First-principles data

With the RPA on parting layers (on PBEsol's orbitals, with r2SCAN+D4's spacing and relaxation), we obtain for h-BN in P63/mmc an exfoliation energy per unit area at the RPA level of 15.7 meV/Å².
With the RPA on parting layers (on PBEsol's orbitals, with r2SCAN+rVV10's spacing and relaxation), we obtain for LiSbBr4 in No. 10 an exfoliation energy per unit area at the RPA level of 10.2 meV/Å².
With the RPA on parting layers (on PBEsol's orbitals, with optB86b-vdW's spacing and relaxation), we obtain for ZrMo2O8 in No. 164 an exfoliation energy per unit area at the RPA level of 23.7 meV/Å².
Calculations on Cs2Sn(NH2)6 in No. 147 with the RPA on parting layers (on PBEsol's orbitals, with r2SCAN+rVV10's spacing and relaxation) yield an exfoliation energy per unit area at the RPA level of 13.8 meV/Å².
Calculations on ZnMoTeO6 in No. 18 with the RPA on parting layers (on PBEsol's orbitals, with r2SCAN+rVV10's spacing and relaxation) yield an exfoliation energy per unit area at the RPA level of 24.3 meV/Å².
With the RPA on parting layers (on PBEsol's orbitals, with r2SCAN+rVV10's spacing and relaxation), we obtain for CdI2-type MgI2 in P-3m1 an exfoliation energy per unit area at the RPA level of 9.1 meV/Å².
With the RPA on parting layers (on PBEsol's orbitals, with r2SCAN+rVV10's spacing and relaxation), we obtain for Pb2Bi2Po2S3 in No. 164 an exfoliation energy per unit area at the RPA level of 20.4 meV/Å².
Calculations on Li4OI2 in No. 139 with the RPA on parting layers (on PBEsol's orbitals, with r2SCAN+D4's spacing and relaxation) yield an exfoliation energy per unit area at the RPA level of 11.9 meV/Å².
Calculations on Mg(SH)I in No. 186 with the RPA on parting layers (on PBEsol's orbitals, with r2SCAN+rVV10's spacing and relaxation) yield an exfoliation energy per unit area at the RPA level of 17.1 meV/Å².
Calculations on CdHfCl6 in No. 163 with the RPA on parting layers (on PBEsol's orbitals, with r2SCAN+rVV10's spacing and relaxation) yield an exfoliation energy per unit area at the RPA level of 9.9 meV/Å².
Calculations on PbLa2Br2 in No. 164 with the RPA on parting layers (on PBEsol's orbitals, with r2SCAN+rVV10's spacing and relaxation) yield an exfoliation energy per unit area at the RPA level of 10.5 meV/Å².
Calculations on LiAuI4 in No. 14 with the RPA on parting layers (on PBEsol's orbitals, with r2SCAN+rVV10's spacing and relaxation) yield an exfoliation energy per unit area at the RPA level of 11.5 meV/Å².
Calculations on BiBr2F in No. 71 with the RPA on parting layers (on PBEsol's orbitals, with r2SCAN+D4's spacing and relaxation) yield an exfoliation energy per unit area at the RPA level of 11.2 meV/Å².
With the RPA on parting layers (on PBEsol's orbitals, with r2SCAN+D4's spacing and relaxation), we obtain for orthorhombic GeSe an exfoliation energy per unit area at the RPA level of 28.5 meV/Å².
With the RPA on parting layers (on PBEsol's orbitals, with r2SCAN+D4's spacing and relaxation), we obtain for ZrOTe in No. 129 an exfoliation energy per unit area at the RPA level of 18.8 meV/Å².